DFT results

compound; system; method; remark; net reaction energy per atom removed [eV]
surface site with coordination number 5 on α-AlF₃(011̄2); reaction Al* + 3 F* + NH3(g) → Al vacancy + AlF2(NH2)(g) + HF(g) at a top Al atom (originally bonded to 5 F), 1.92 nm² slab cell; ωB97M-V//r2SCAN+rVV10; r2SCAN+rVV10 missed its lab check on which materials etch; 6.28
fluorinated α-Al2O3(0001), with 10.2 F per nm²; reaction Al* + 3 F* + 2 HI(g) → Al vacancy + AlFI2(g) + 2 HF(g) at a top Al atom (originally bonded to 3 F and 3 O), in a rebuilt form of the surface, 1.37 nm² cell; RPBE//r2SCAN+rVV10; "r2SCAN+rVV10 missed its lab check on which materials etch; the starting site has a lower form; the surface has many rebuilt forms, and lower ones may exist"; 3.40